| compound | space group | system | method | remark | work function φ [eV] |
|---|---|---|---|---|---|
| YNbSi(100) | P4/nmm | 13.9 Å thick layer | DFT-r2SCAN | - | 3.72 |
| Ir3Ni | I4/mmm | (100) surface, 9.4 Å film | DFT-r2SCAN | - | 5.47 |
| NiSi | - | (001) film, with a thickness of about 11 Å | optB88-vdW | - | 4.84 |
| SnTe3(110) | P4/mmm | 18.9 Å thick layer | r2SCAN+rVV10 | doubtful | 4.46 |